{"compound": "HfPt2Cu", "space_group": "I4/mmm", "method": "TM", "calculated band gap [eV]": 0.00}